RPBE//rev-vdW-DF2 run on reaction Ru(C6H6)(chd)* → Ru(C6H6)* + chd* on Ru(10-15) precovered with 5.9 O per nm², 1.69 nm² cell, chd: 1,3-cyclohexadiene (remark: the layer rearranges into a higher form than its reference, and a lower one may exist; an adsorbate's ring lies on the surface, and has nearly left its metal; the barrier may be far too high, as the path may not begin at the reactant's lowest pose; the search may have missed a lower arrangement of the layer; no saddle was found on the path) finished: energy barrier of the proposed pathway from the adsorbed reactant = 0.20 eV